First-principles data

Q: What does r²SCAN+rVV10 give for Ca9Sn3O2 in P-3m1?
A: The density is 3.61 g/cm³, the energy above competing phases is 18 meV/atom and the cohesive energy is 4.04 eV/atom.

Q: What does r²SCAN+rVV10 give for Sb2Te2S in R-3m?
A: The density is 5.88 g/cm³, the energy above competing phases is 2 meV/atom and the cohesive energy is 2.92 eV/atom.

Task: estimate the r²SCAN result for CrFe4 in Fmmm.
Answer: density 7.92 g/cm³, energy above competing phases 99 meV/atom, cohesive energy 4.33 eV/atom and states at Fermi level 0.67 per eV per atom

Q: What does r²SCAN give for RbC4O3N2H4I in P21/c?
A: The density is 2.51 g/cm³, the energy above competing phases is 84 meV/atom and the cohesive energy is 4.73 eV/atom.

Task: estimate the r²SCAN+rVV10 result for ZnBeO2 in Pna21.
Answer: density 4.92 g/cm³, energy above competing phases 22 meV/atom and cohesive energy 5.12 eV/atom

Q: What does r²SCAN+rVV10 give for PdRh2Nb4Se12 in C2/m?
A: The density is 6.50 g/cm³, the energy above competing phases is -28 meV/atom, the cohesive energy is 4.84 eV/atom and the states at Fermi level is 0.05 per eV per atom.

Task: estimate the r²SCAN result for Fe6CoSi in P4/mmm.
Answer: density 7.68 g/cm³, energy above competing phases 29 meV/atom, cohesive energy 4.82 eV/atom and states at Fermi level 0.53 per eV per atom

Task: estimate the r²SCAN result for MgCdSe2 in Pna21.
Answer: density 4.44 g/cm³, energy above competing phases 2 meV/atom and cohesive energy 3.08 eV/atom

Task: estimate the PBEsol result for TlPd2Se3 in P-3m1.
Answer: density 8.29 g/cm³, energy above competing phases -39 meV/atom and states at Fermi level 0.11 per eV per atom

Q: What does r²SCAN give for LiErW2O8 in P2/c?
A: The density is 7.74 g/cm³ and the energy above competing phases is -21 meV/atom.

Task: estimate the r²SCAN result for La2Ni4ZnGe3 in P-4m2.
Answer: density 7.76 g/cm³, energy above competing phases -4 meV/atom, cohesive energy 4.59 eV/atom and states at Fermi level 0.60 per eV per atom

Task: estimate the r²SCAN result for TaReSi in Pnma.
Answer: density 14.45 g/cm³, energy above competing phases 98 meV/atom, cohesive energy 7.17 eV/atom and states at Fermi level 0.49 per eV per atom

Task: estimate the r²SCAN result for HfRuGe in P-62m.
Answer: density 12.04 g/cm³, energy above competing phases 20 meV/atom, cohesive energy 6.31 eV/atom and states at Fermi level 0.36 per eV per atom

Task: estimate the r²SCAN result for ordered Hf0.25Zr0.75 in P-6m2.
Answer: density 8.19 g/cm³, cohesive energy 5.83 eV/atom and states at Fermi level 0.868 per eV per atom

Q: What does r²SCAN give for BaAl2O4 in P21 (no spin)?
A: The density is 4.07 g/cm³ and the cohesive energy is 6.27 eV/atom.
In experiments on BaAl2O4 (P63), the density is 3.99 g/cm³.

Q: What does r²SCAN give for zinc aluminate spinel in Fd-3m?
A: The density is 4.62 g/cm³, the energy above competing phases is -66 meV/atom and the cohesive energy is 5.76 eV/atom.
Measurements on it find a density of 4.62 g/cm³ (gahnite, 298 K, specific gravity).

Q: What does r²SCAN+rVV10 give for Rb2VO3 in Cmce?
A: The density is 3.94 g/cm³, the energy above competing phases is 62 meV/atom and the cohesive energy is 4.83 eV/atom.

Task: estimate the r²SCAN+rVV10 result for ordered HgTe0.75Se0.25 in I-42m.
Answer: density 7.89 g/cm³, energy above competing phases 11 meV/atom, cohesive energy 1.82 eV/atom and states at Fermi level 0.01 per eV per atom

Q: What does PBEsol give for V2AlC MAX phase in P63/mmc?
A: The density is 5.01 g/cm³, the energy above competing phases is -58 meV/atom and the states at Fermi level is 0.58 per eV per atom.
Experimentally, it has a density of 4.87 g/cm³ (MAX phase, single crystal, theoretical density from lattice constants).

Task: estimate the HSE06 result for In7RuV8O32 in C2/m.
Answer: density 4.70 g/cm³ and energy above competing phases 8 meV/atom

Task: estimate the r²SCAN result for CeRhCd in Cmcm.
Answer: density 8.91 g/cm³, energy above competing phases -3 meV/atom, cohesive energy 4.13 eV/atom and states at Fermi level 1.11 per eV per atom

Q: What does r²SCAN give for LaNi in Cmcm?
A: The density is 7.21 g/cm³, the energy above competing phases is -15 meV/atom, the cohesive energy is 4.56 eV/atom and the states at Fermi level is 0.79 per eV per atom.

Q: What does r²SCAN give for double perovskite Sr2LuSbO6 in P21/c (no spin)?
A: The density is 6.87 g/cm³ and the cohesive energy is 5.70 eV/atom.
Measurements on Sr2LuSbO6 (cubic, Fm-3m) find a density of 6.9 g/cm³.

Task: estimate the r²SCAN result for Zn15PtO12S4 in Cm.
Answer: density 5.72 g/cm³, energy above competing phases 133 meV/atom and cohesive energy 3.59 eV/atom

Task: estimate the r²SCAN result for NiSi35C36 in P3m1.
Answer: density 3.28 g/cm³, energy above competing phases 64 meV/atom, cohesive energy 6.38 eV/atom and states at Fermi level 0.04 per eV per atom

Task: estimate the r²SCAN result for Na2Mg5(PO4)4 in P-1.
Answer: density 3.01 g/cm³, energy above competing phases -1 meV/atom and cohesive energy 5.36 eV/atom

Task: estimate the r²SCAN result for Zr2Ti2N3 in C2/m.
Answer: density 6.17 g/cm³, energy above competing phases -18 meV/atom, cohesive energy 6.77 eV/atom and states at Fermi level 0.47 per eV per atom

Q: What does r²SCAN give for Zr6FeSn2 in P-62m?
A: The density is 7.19 g/cm³, the energy above competing phases is 25 meV/atom, the cohesive energy is 5.42 eV/atom and the states at Fermi level is 0.96 per eV per atom.

Task: estimate the r²SCAN+rVV10 result for Hg2CdTeSe2 in Cmc21.
Answer: density 7.20 g/cm³, energy above competing phases 44 meV/atom and cohesive energy 2.11 eV/atom

Task: estimate the r²SCAN result for ScZr2NbC4 in Cmmm.
Answer: density 6.14 g/cm³, energy above competing phases 15 meV/atom, cohesive energy 7.40 eV/atom and states at Fermi level 0.13 per eV per atom

Q: What does r²SCAN give for Ba2Pd3In5 in Ibam?
A: The density is 7.45 g/cm³, the energy above competing phases is 32 meV/atom, the cohesive energy is 3.47 eV/atom and the states at Fermi level is 0.56 per eV per atom.

Q: What does r²SCAN give for Li5SnP3 in C2/c?
A: The density is 2.56 g/cm³, the energy above competing phases is 42 meV/atom and the cohesive energy is 2.99 eV/atom.